Q: What does r2SCAN+rVV10 give for YAcNb₂O₈ (#82)?
A: The mean atomic volume is 13.7 Å³ per atom.

Q: What does an optimally tuned hybrid with spin-orbit coupling give for Sr₃Au₂O₆ (#47)?
A: The calculated E_g is 4.04 eV.

Task: estimate the HSE result for Ga₄GeS₄ (#205).
Answer: calculated E_g (direct) 2.97 eV

Q: What does r²SCAN give for mercury(II) sulfate (HgSO₄) (#31)?
A: The crystallographic density D_x is 6.39 g/cm³, the decomposition energy ΔE_d (compound minus competing phases) is -65 meV atom⁻¹ and the cohesive energy per atom is 3.60 eV atom⁻¹.
Measurements on it find a density of 6.47 g/cm³ (orthorhombic, 298 K).

Q: What does r2SCAN+rVV10 give for RbTlSb₂Te₄ (#166)?
A: The static dielectric constant κ is 83.1.

Q: What does G0W0 from r2SCAN give for clinoenstatite-type magnesium metagermanate (gap: G0W0)?
A: The calculated lowest direct QP bandgap (G0W0, before subtracting the exciton binding energy) is 5.98 eV.

Q: What does r2SCAN+rVV10 give for CsBSe₂ (#64)?
A: The crystallographic density D_x is 3.90 g/cm³, the decomposition energy ΔE_d (compound minus competing phases) is 21 meV atom⁻¹ and the cohesive energy per atom is 3.91 eV atom⁻¹.

Task: estimate the r2SCAN+rVV10 result for KMoO₂N (#57).
Answer: mean atomic volume 16.6 Å³ per atom

Task: estimate the r²SCAN result for 3R-tantalum disulphide (#160).
Answer: photon-energy span of the optically clear window above the lowest-lying plasmon mode 0.79 eV, photon-energy span of the hyperbolic band 0.75 eV, chroma in the L*a*b* color space 8, CIE 1976 lightness (L*) 55, a* 3 and b* value -8

Task: estimate the r²SCAN result for Sn2(BO3)Cl (P321).
Answer: heat of formation -1.75 eV atom⁻¹

Task: estimate the r2SCAN+rVV10 result for SbTeI (Pnma).
Answer: lowest optical phonon frequency at Γ 21 1/cm and ω_max(Γ) with LO–TO splitting 177 1/cm

Q: What does r²SCAN give for Tc5ZnGa3Si6 (Cc)?
A: The crystallographic density D_x is 7.77 g/cm³, the decomposition energy ΔE_d (compound minus competing phases) is 62 meV atom⁻¹ and the cohesive energy per atom is 5.05 eV atom⁻¹.

Q: What does PBEsol, at 300 K with vibrations give for SmPaP2 (R-3m)?
A: The PBEsol volume at 300 K including vibrational effects is 22.51 Å³ per atom.

Q: What does the Bethe-Salpeter equation (on r2SCAN's bands) give for CoGaO₃ (#161)?
A: The BSE binding energy of the lowest singlet exciton is 0.708 eV, the energy offset ΔE of the lowest optically bright exciton from the lowest singlet state is 232 meV, the splitting between the lowest singlet and the first non-dark singlet is 0.000 meV, the first bright exciton's total oscillator strength is 0.23 per nm³, the lowest bright exciton oscillator strength for optimally polarised light is 0.3 per nm³ and the exciton singlet–triplet splitting is 566.3 meV.

Task: estimate the r2SCAN+rVV10 result for Hg₃Al₂S₂Br₄ (#2).
Answer: mean atomic volume 27.8 Å³ per atom

Q: What does r²SCAN give for Na₂NiRuAs₂ (#129)?
A: The heat of formation is -0.46 eV atom⁻¹.